| Compound | System | Functional | Remark | Result |
|---|---|---|---|---|
| amorphous gallium-zinc oxide (2:1 Ga:Zn) | O atom (bonded to 2 Ga and 1 Zn at 1.84 to 2.09 Å), defect-free, quenched sample 4 | r²SCAN with semicore states | such values missed their lab check; a learned potential made the glass | ¹⁷O quadrupole coupling constant (C_Q) 5.75 MHz |
| amorphous indium-gallium oxide (1:5 In:Ga) | O atom (bonded to 2 Ga; to 3 Ga without the defect; 2.31 Å from the defect) at an O vacancy (charge +2; the missing O was bonded to 3 Ga; nearest metals Ga at 1.6 Å, Ga at 2.4 Å, Ga at 3.1 Å, In at 3.3 Å and Ga at 3.6 Å) | r²SCAN | such values missed their lab check; a learned potential made the glass; includes a lasting rearrangement of the glass; the sign means little, as η is near 1 | ¹⁷O quadrupole coupling constant (C_Q) -5.56 MHz; ηQ 0.92 |
| amorphous gallium-zinc oxide (1:2 Ga:Zn) | O atom (bonded to 1 Ga and 2 Zn; to 1 Ga and 3 Zn without the defect; 3.66 Å from the defect) at interstitial H (charge -1; as H on metal; nearest metals Zn at 1.7 Å, Zn at 1.7 Å, Zn at 2.6 Å, Ga at 2.7 Å and Zn at 2.7 Å) | HSE06 on r²SCAN geometries | such values missed their lab check; a learned potential made the glass; usually not the lowest form at this charge | ¹⁷O quadrupole coupling constant (C_Q) 2.88 MHz |
| amorphous indium-zinc oxide (1:2 In:Zn) | O atom (bonded to 4 Zn; to 5 Zn without the defect; 2.51 Å from the defect) at an O vacancy with one H 2.9 Å away (charge -1; as H on metal; the missing O was bonded to 4 Zn; the metals nearest to the vacant site are Zn at 1.5 Å, Zn at 1.6 Å, Zn at 1.8 Å, Zn at 2.3 Å and Zn at 3.2 Å) | r²SCAN | such values missed their lab check; a learned potential made the glass; it may ionize in a larger cell; metals trap two of the electrons, and in HSE06 such forms are almost never as stable as charge +1; the sign means little, as η is near 1 | ¹⁷O quadrupole coupling constant (C_Q) 2.64 MHz; ηQ 0.92 |
| melt-quenched amorphous InGaZnO4 (quench rate 3 K/ps) | O atom (bonded to 1 Ga and 2 Zn; 3.71 Å from the defect) at interstitial H (charge +1; as a hydroxyl; nearest metals Ga at 2.5 Å, In at 2.7 Å, Ga at 2.9 Å, In at 3.1 Å and Zn at 3.1 Å) | r²SCAN | such values missed their lab check; a learned potential made the glass | ¹⁷O quadrupole coupling constant (C_Q) 3.34 MHz; ηQ 0.26 |
| amorphous indium-zinc oxide (1:1 In:Zn) | O atom (neighbours Zn at 1.89 Å (which has 3 O), Zn at 1.99 Å (4 O), Zn at 2.10 Å (6 O), In at 2.19 Å (6 O); 2.65 Å from the defect) at an O vacancy (charge 0; the missing O was bonded to 1 In and 3 Zn; nearest metals In at 1.9 Å, Zn at 2.0 Å, Zn at 2.3 Å, Zn at 2.4 Å and In at 2.9 Å) | LAK on r²SCAN geometries | such values missed their lab check; a learned potential made the glass; it may ionize in a larger cell; the sign means little, as η is near 1 | ¹⁷O quadrupole coupling constant (C_Q) 2.75 MHz; ηQ 0.86 |
| amorphous indium-zinc oxide (1:5 In:Zn) | O atom (bonded to 1 In and 3 Zn; 1.69 Å from the defect) at interstitial H (charge +1; as a hydroxyl; nearest metals Zn at 2.4 Å, Zn at 2.4 Å, Zn at 2.5 Å, Zn at 2.6 Å and Zn at 2.7 Å) | LAK on r²SCAN geometries | such values missed their lab check; a learned potential made the glass; includes a lasting rearrangement of the glass | ¹⁷O quadrupole coupling constant (C_Q) 0.76 MHz |
| amorphous gallium-zinc oxide (1:5 Ga:Zn) | O atom (neighbours Zn at 1.88 Å (which has 4 O), Zn at 1.89 Å (3 O), Zn at 1.95 Å (4 O), Zn at 2.09 Å (5 O); 2.82 Å from the defect) at interstitial H (charge -1; as H on metal; nearest metals Zn at 1.6 Å, Zn at 1.8 Å, Zn at 3.0 Å, Zn at 3.0 Å and Zn at 3.2 Å) | HSE06 on r²SCAN geometries | such values missed their lab check; a learned potential made the glass; usually not the lowest form at this charge | ¹⁷O quadrupole coupling constant (C_Q) 1.21 MHz; ηQ 0.52 |